Simulation summary

Formula  Symmetry  Method  Volume [Å³/atom]
Ta3W2Mo  P4/mmm  DFT (r2SCAN)  16.8